First-principles data

When an O atom (bonded to 2 Ga and 1 Zn at 1.84 to 1.89 Å) in low-density a-InGaZnO₄ (ρ = 5.24 g/cm³) (quenched structure 4, no defects) is calculated with r²SCAN with semicore states (remark: such values missed their lab check; a learned potential made the glass), the quadrupole coupling C_Q of ¹⁷O is 5.07 MHz.